PrRhIn (P-62m, hexagonal) by r²SCAN => mean interband ε2 from 800 to 2500 nm 42